1. CN bound to the (001) face of β-Mo2N terminated by both molybdenum and nitrogen: optB88-vdW//rev-vdW-DF2 (remark: the same calculation in rev-vdW-DF2 missed its lab check) formation energy (against CH4(g), NH3(g) and H2(g)) 1.07 eV
2. β-Si3N4(0001) surface terminated with 6.0 NH2 and 6.0 NH per nm², band of the Si-N stretch of NH2 bonded to Si (mixed with the motion of the slab's own bonds; one mode per cell) at the reacting site before the step N-H* + SiMe3Cl → N-SiMe3* + HCl, cell covering 1.5 square nanometres: DFT (PBEsol) (remark: not checked against measurements; rough, from few k-points) infrared intensity (per cell, summed over both in-plane directions) 99 km/mol